With DFT (r2SCAN), we obtain for ScTi₂Nb (space group P4/mmm) an imaginary dielectric function ε_2 (interband only) at 0.5 eV of 75, an imaginary dielectric function ε_2 (interband only) at 0.75 eV of 62, an imaginary dielectric function ε_2 (interband only) at 1 eV of 44, an imaginary dielectric function ε_2 (interband only) at 1.25 eV of 29, an imaginary dielectric function ε_2 (interband only) at 1.5 eV of 22 and an imaginary dielectric function ε_2 (interband only) at 2 eV of 18.
With DFT (r2SCAN), we obtain for BaCu3 (space group R-3m) a ρλ along the worst axis of 40.5 ×10⁻¹⁶ Ω m².
Calculations on ZrTi2Al (space group Amm2) with DFT (r2SCAN) yield an average partial charge on zirconium by Bader partitioning of 0.29 e, an average partial charge on titanium by Bader partitioning of 0.49 e and an average partial charge on aluminum by Bader partitioning of -1.27 e.
With DFT (r2SCAN), we obtain for Y₂SeF₄ (space group R3̄m) an electron effective mass in the ab plane of 0.58 m₀ and an effective mass of electrons along the crystallographic c axis of 0.52 m₀.
Calculations on Mo3MnB3 (space group Cmcm) with DFT (r2SCAN) yield a magnetic moment of 0.28 μB per atom.
With DFT (r2SCAN), we obtain for Rb₂YOsO₆ (space group Fm3̄m) a partial DOS of Y 4d states at E_F per eV and Y atom of 0.31, a partial DOS of Os 5d states at E_F per eV and Os atom of 1.63 and a partial DOS of O 2p states at E_F per eV and O atom of 0.26.
Calculations on PbCuScSeS2 (space group Cmcm) with r²SCAN + spin-orbit coupling yield a valence-band spin-splitting energy of 0.00 meV, a valence-band spin-splitting coefficient α of 0.00 eV Å, a conduction-band spin splitting Δ_c of 0.00 meV and a spin-splitting parameter α of the conduction band of 0.00 eV Å.
With r²SCAN+rVV10, we obtain for KTeS₃ (space group P1̄) an effective mass of electrons at an angle of 6° to the crystallographic b axis of 0.29 m₀, an effective electron mass at 9° to the [101] direction of 0.43 m₀ and an effective electron mass at 13° to the [11̄1̄] direction of 2.4 m₀.
With DFT (r2SCAN), we obtain for SrZn₂F₆ (space group P3̄1m) an atomic volume of 14.1 Å3/atom.
With DFT (r2SCAN), we obtain for Na₆(PO₄)₂·H₂O (space group C2/c) a first-neighbor distance r(H–O) of 0.99 Å, a first-neighbor distance r(P–O) of 1.54 Å and a first-neighbor distance r(Na–O) of 2.25 Å.
With DFT (r2SCAN), we obtain for SrAu₄Al₈Si (space group P4mm) (remark: metallic, and in good metals electrons carry most of the heat) a B/G of 2.11, a speed of longitudinal sound waves of 4.89 km s⁻¹, a transverse sound velocity of 2.64 km s⁻¹, an average sound velocity of 2.94 km s⁻¹, a Θ_D of 329 K and a lower limit of lattice thermal conductivity of 0.80 W/(m·K).
Calculations on La3Au8Ge3 (space group C2/m) with DFT (r2SCAN) yield an average partial charge on lanthanum by Bader partitioning of 1.70 e, an average partial charge on gold by Bader partitioning of -0.66 e and an average partial charge on germanium by Bader partitioning of 0.06 e.
With DFT (r2SCAN), we obtain for TiNi₂Au (space group Pmmn) a first-neighbor distance r(Ti–Ni) of 2.56 Å and a first-neighbor distance r(Ni–Au) of 2.59 Å.
With r²SCAN+rVV10, we obtain for Cs3PrSm2Se6 (space group C2/m) (remark: 4f levels left out) a calculated band gap of 2.08 eV.
With r²SCAN shifted to the HSE06 gap, we obtain for Dy3BiO7 (space group Cmcm) an a-axis refractive index at 589 nm of 2.17, a refractive index along the b axis at 589 nm of 2.13 and a refractive index for 589 nm light polarised parallel to the c-axis of 2.09.
Calculations on Dy₆Ni₂Ga (space group Immm) with DFT (r2SCAN) yield a lightness (L*) of 79, a colour parameter a* of 1, a b* of 4 and a C* of 4.
Calculations on C₈H₅F (space group P2₁) with r²SCAN+rVV10 yield a K_0 of 10 GPa.
Calculations on C₁₄H₁₃CuN₃OS (space group P1̄) with r²SCAN+rVV10 yield an average Bader volume of N of 14.0 Å³, an average Bader volume of H of 6.3 Å³, an average Bader volume of Cu of 10.8 Å³, an average Bader volume of C of 9.8 Å³, an average Bader volume of O of 14.8 Å³ and an average Bader volume of S of 32.2 Å³.
Calculations on CaScInGa (space group P4mm) with DFT (r2SCAN) yield a partial DOS of Ca 3d states at E_F per eV and Ca atom of 0.29, a partial DOS of Sc 3d states at E_F per eV and Sc atom of 0.84, a partial DOS of In 5s states at E_F per eV and In atom of 0.042, a partial DOS of In 5p states at E_F per eV and In atom of 0.32, a partial DOS of Ga 4s states at E_F per eV and Ga atom of 0.038 and a partial DOS of Ga 4p states at E_F per eV and Ga atom of 0.35.
Calculations on AcZnSbO₅ (space group C2/c) with DFT (r2SCAN) yield a first-neighbor distance r(Zn–O) of 1.94 Å, a first-neighbor distance r(Sb–O) of 1.96 Å and a first-neighbor distance r(Ac–O) of 2.56 Å.
Calculations on SrVGe₃ (space group P6₃/mmc) with DFT (r2SCAN) yield a D(E_F) of 0.38 per eV per atom.
With r²SCAN+U+rVV10, we obtain for CrSn₂F₆ (space group P1̄) a first-neighbor distance r(Cr–F) of 1.95 Å and a first-neighbor distance r(Sn–F) of 2.12 Å.
With DFT (r2SCAN), we obtain for Ca₄IrGa₁₂ (space group Im3̄m) an enthalpy of formation of -0.43 eV per atom.
Calculations on KNaCl₂ (space group R3̄m) with DFT (r2SCAN) yield a band gap E_g neglecting spin-orbit coupling (r2SCAN) of 5.89 eV.